Computed values

InGa2N3 (Imm2), start: HSE06 / G0W0@HSE06 / minimum direct energy gap Eg from HSE06-based G₀W₀ 2.34 eV / G0W0 offset of the lowest direct gap above the band gap (HSE06 starting point) 0.00 eV
HfS₂ (P6₃/mmc), start: HSE06 / G0W0@HSE06 / minimum direct energy gap Eg from HSE06-based G₀W₀ 2.21 eV / G0W0 offset of the lowest direct gap above the band gap (HSE06 starting point) 0.88 eV